DFT results

According to LAK on r2SCAN geometries, an O atom (bonded to 1 In and 3 Zn; 3.39 Å from the defect) at an O vacancy holding two H (charge 0; as two H on metals; the missing O was bonded to 2 In and 2 Zn; nearest metals Zn at 2.1 Å, Zn at 2.1 Å, In at 2.2 Å, In at 2.8 Å and Zn at 3.2 Å) in a-InZnO (In:Zn = 1:5) (remark: such values missed their lab check; a learned potential made the glass) has a quadrupole coupling C_Q of ¹⁷O of -2.35 MHz.